Q: What does r²SCAN give for Ni25Pr4 (P6_3/mmc, hexagonal) (remark: 4f moments left out; the magnetic order is undecided)?
A: The total magnetic moment per atom is 0.36 μB/atom.